Within DFT-LDA, Sc4GeSe2S (P2/m) is found to have a heat of formation of -1.71 eV/atom.